Calculated properties

1. ordered Zr0.5Ti0.5SiO4 [No. 143]: LDA (remark: doubtful: it includes the strain energy of another functional's geometry) energy of mixing from ZrSiO4 and TiSiO4 in the P321 structure -4.733 meV/atom